With GGA-PBEsol, we obtain for VN (Fm-3m) a DOS within ~0.2 eV of E<sub>F</sub> of 0.820 states/eV per atom and a mean Fermi speed of 4.521 10⁵ m/s.
With LDA, we obtain for Ga2B3N4P (R3m) a DOS within ~0.2 eV of E<sub>F</sub> of 0.146 states/eV per atom.
Calculations on the Co-Pd compound Co<sub>5</sub>Pd (R32, rhombohedral) (-3% uniaxial strain along [1-100]) with LDA yield a DOS within ~0.2 eV of E<sub>F</sub> of 0.896 states/eV per atom, a near-E<sub>F</sub> spin polarization of -64.51 % and a largest local spin magnetic moment μ<sub>spin</sub> of 1.689 μ_B.
Calculations on the cobalt nickel silicide CoNi<sub>2</sub>Si<sub>6</sub> (I4/mmm, tetragonal) (at 4.5 GPa) with GGA-PBEsol yield a DOS within ~0.2 eV of E<sub>F</sub> of 0.139 states/eV per atom.
With GGA-PBE, we obtain for the manganese nickel germanide MnNi<sub>2</sub>Ge<sub>2</sub> (Cmcm, orthorhombic) (+5.4% shear strain between [010] and [100]) a DOS within ~0.2 eV of E<sub>F</sub> of 0.447 states/eV per atom, a near-E<sub>F</sub> spin polarization of 3.56 %, a largest local spin magnetic moment μ<sub>spin</sub> of 3.465 μ_B, a strain energy of 6.266 meV/atom and a tangential stress of 2.636 GPa.
Calculations on Ba2TiTaO6 (P4/mmm) (on the lattice of Pb2TiTaO6) with GGA-PBE yield a DOS within ~0.2 eV of E<sub>F</sub> of 0.215 states/eV per atom.
With r²SCAN, we obtain for WGeSi (Fdd2, orthorhombic) a DOS within ~0.2 eV of E<sub>F</sub> of 0.374 states/eV per atom.
With GGA-PBEsol, we obtain for ZrSi<sub>3</sub>Ge<sub>4</sub> (P3m1, trigonal) (remark: doubtful) a DOS within ~0.2 eV of E<sub>F</sub> of 0.162 states/eV per atom.